compound; system; method; remark; stable charge across the gap of amorphous ZrO2 [e]
an O vacancy with added F near the interface of amorphous ZrO2 on amorphous Al2O3; 5.2 Å into the amorphous Al2O3 from interface 1; TASK; "one site in one model; shallow levels aren't counted; a nearby site is lower; a lower state of another sort isn't counted"; 1